zinc-blende InP (F-43m), Be on In's site
functional: r²SCAN+rVV10
distance between Be and its nearest neighbor P in the -1 charge state: 2.26 Å
Be dopant offset from the lattice site at q = -1: 0.05 Å